Calculated properties

crystal & case & method & remark & second-moment width √M2 of the full In, Ga and H ESR hyperfine envelope [mT] & square root of the second central moment of the full EPR spectrum due to In, Ga and H hyperfine interactions without the nucleus contributing most [mT] & unpaired-spin participation ratio relative to the cell size (about 170 atoms) \\
\hline
amorphous InGaZnO4 of low density (5.53 g/cm³) & O vacancy holding one H (charge 0; as H on metal; the missing O was bonded to 2 In and 1 Zn; nearest metals In at 1.9 Å, In at 2.3 Å, Zn at 2.4 Å, In at 3.2 Å and Zn at 3.3 Å) & r²SCAN & not checked against measurements; a learned potential made the glass; this form is never the stable one in HSE06 & 483.6 & 22.8 & 0.029 \\